Calculated properties

At the r²SCAN+rVV10 level, Cmce P(010)/P4mm BaTiO3(110) shows an ideal work of separation of 0.267 J/m2, a minimum interfacial distance of 1.67 Å and a potential step due to the interface dipole of 1.05 eV.
At the r²SCAN+rVV10 level, I-42d AgAlS2(101) on I4/mmm Ba2ZnN2(001) shows an ideal work of separation of 1.12 J/m2, a minimum interfacial distance of 1.79 Å and a potential step due to the interface dipole of 2.93 eV.
At the r²SCAN+rVV10 level, P-6m2 TaN(10-10)/Pm-3m RuAl(110) shows an ideal work of separation of 3.18 J/m2, a minimum interfacial distance of 1.99 Å and a CPD of 0.633 eV.
At the r²SCAN+rVV10 level, Pt(001) on MgGa2O4(001) (spinel structure) (remark: this method failed a lab check: a work of adhesion's change between two substrates) shows an ideal work of separation of 1.13 J/m2, an adhesion work (no more than twice the surface energy of the metal) of 1.13 J/m2 and a contact angle θ of 123 °.
According to r²SCAN+rVV10, Pbcn W2C(101)/Fd-3m Ge(111) (remark: this method failed a lab check: work of separation) has an ideal work of separation of 3.02 J/m2.
At the r²SCAN+rVV10 level, Fm-3m BaF2(110)/Cmcm BaPdS2(110) shows an ideal work of separation of 0.608 J/m2, a minimum interfacial distance of 2.72 Å and a potential step due to the interface dipole of -1.01 eV.
According to r²SCAN+rVV10, R-3m PdCoO2(01-12) on Fm-3m ThN(111) has an ideal work of separation of 4.68 J/m2, a minimum interfacial distance of 2.27 Å and a CPD of 1.27 eV.
According to r²SCAN+rVV10, P4_2/mnm ZnF2(110)/I-42d AgAlTe2(101) has an ideal work of separation of 0.805 J/m2, a minimum interfacial distance of 1.77 Å and a potential step due to the interface dipole of -0.416 eV.
According to r²SCAN+rVV10, P6_3/mmc Na3Sb(0001)/R-3m CaCN2(01-12) has an ideal work of separation of 0.393 J/m2, a minimum interfacial distance of 2.32 Å and a potential step due to the interface dipole of -0.199 eV.
According to r²SCAN+rVV10, I4_1/a SrWO4(112)/P6_3mc CdSe(11-20) has an ideal work of separation of 0.539 J/m2, a minimum interfacial distance of 2.28 Å and a potential step due to the interface dipole of -0.0475 eV.
According to r²SCAN+rVV10, Fd-3m Ti2C(100) on Fm-3m MgO(100), fit 2 (remark: this method failed a lab check: work of separation) has an ideal work of separation of 0.622 J/m2.
At the r²SCAN+rVV10 level, V(110)/YTaO4(010) (remark: this method failed a lab check: a work of adhesion's change between two substrates) shows an ideal work of separation of 2.06 J/m2, an adhesion work (no more than twice the surface energy of the metal) of 2.06 J/m2 and a contact angle θ of 107 °.
At the r²SCAN+rVV10 level, Fm-3m KI(100) on Fm-3m RbI(100), fit 2 shows an ideal work of separation of 0.147 J/m2, a minimum interfacial distance of 3.83 Å and a potential step due to the interface dipole of 0.170 eV.
At the r²SCAN+rVV10 level, Fm-3m CaO(100)/R-3m Th3N4(01-15) shows an ideal work of separation of 0.686 J/m2, a minimum interfacial distance of 2.36 Å and a potential step due to the interface dipole of -0.838 eV.
At the r²SCAN+rVV10 level, Cr(110)/Mo2C(101) shows an ideal work of separation of 4.18 J/m2, an adhesion work (no more than twice the surface energy of the metal) of 4.18 J/m2, a contact angle θ of 70.5 ° and an interfacial distance of 1.51 Å.
According to r²SCAN+rVV10, Fm-3m SrS(100)/Pm-3m SrTiO3(110), coincidence cell 2 has an ideal work of separation of 0.534 J/m2, a minimum interfacial distance of 2.41 Å and a potential step due to the interface dipole of -0.703 eV.
According to r²SCAN+rVV10, P6_3/mmc NbSe2(0001)/Fm-3m Pt(111) has an ideal work of separation of 1.57 J/m2, a minimum interfacial distance of 2.39 Å and a CPD of -0.0363 eV.
At the r²SCAN+rVV10 level, R-3m Ti8C5(0001) on P21/c La2Si2O7(001) (remark: this method failed a lab check: work of separation) shows an ideal work of separation of 2.33 J/m2.
At the r²SCAN+rVV10 level, Fm-3m CsF(100)/Cmce LaOS(201) shows an ideal work of separation of 0.562 J/m2, a minimum interfacial distance of 2.35 Å and a potential step due to the interface dipole of -1.15 eV.
According to r²SCAN+rVV10, F-43m BeSe(110)/R3m InGaZnO4(11-20) has an ideal work of separation of 1.31 J/m2, a minimum interfacial distance of 1.51 Å and a potential step due to the interface dipole of 1.56 eV.
At the r²SCAN+rVV10 level, P6_3mc CdSe(11-20)/Pnna GeAsSe(001) shows an ideal work of separation of 0.221 J/m2, a minimum interfacial distance of 3.52 Å and a potential step due to the interface dipole of 0.0457 eV.
At the r²SCAN+rVV10 level, P2/c InNbO4(110)/F-43m CdSe(110) shows an ideal work of separation of 0.517 J/m2, a minimum interfacial distance of 2.24 Å and a potential step due to the interface dipole of -0.186 eV.
According to r²SCAN+rVV10, Fm-3m KCl(100)/P6_3/mmc SrAgP(10-14) has an ideal work of separation of 0.447 J/m2, a minimum interfacial distance of 2.80 Å and a potential step due to the interface dipole of -1.58 eV.
According to r²SCAN+rVV10, Cmcm TiSi2(010) on F-43m BN(100), fit 2 (remark: this method failed a lab check: work of separation) has an ideal work of separation of 3.95 J/m2.
According to r²SCAN+rVV10, Fm-3m Cu(100)/P4/mmm TiAl(001), coincidence cell 2 has an ideal work of separation of 3.93 J/m2, a minimum interfacial distance of 2.52 Å and a CPD of -0.117 eV.
At the r²SCAN+rVV10 level, Fm-3m Na2Te(110) on I-42d CaGeN2(110) shows an ideal work of separation of 0.516 J/m2, a minimum interfacial distance of 2.34 Å and a potential step due to the interface dipole of -0.159 eV.
According to r²SCAN+rVV10, Fm-3m LiF(100) on R-3m CuAlO2(11-20), fit 2 has an ideal work of separation of 0.822 J/m2, a minimum interfacial distance of 1.82 Å and a potential step due to the interface dipole of -0.959 eV.
At the r²SCAN+rVV10 level, Im-3m K(111)/Fm-3m CdF2(111) (remark: this method failed a lab check: work of separation) shows an ideal work of separation of 0.951 J/m2.
According to r²SCAN+rVV10, R-3m Pt3Te4(0001)/P2_1/c HfO2(10-1) (remark: this method failed a lab check: work of separation) has an ideal work of separation of 0.509 J/m2.
At the r²SCAN+rVV10 level, Ir(001)/polar orthorhombic hafnia-type ZrO2(100) (remark: this method failed a lab check: a work of adhesion's change between two substrates) shows an ideal work of separation of 2.02 J/m2, an adhesion work (no more than twice the surface energy of the metal) of 2.02 J/m2 and a contact angle θ of 116 °.
At the r²SCAN+rVV10 level, F-43m CdSe(100)/I4/mcm RbN3(001) shows an ideal work of separation of 0.853 J/m2, a minimum interfacial distance of 2.33 Å and a potential step due to the interface dipole of 0.561 eV.
At the r²SCAN+rVV10 level, P4_2/mnm TiO2(110)/Cmc2_1 Si2N2O(110) shows an ideal work of separation of 1.50 J/m2, a minimum interfacial distance of 1.65 Å and a potential step due to the interface dipole of -1.02 eV.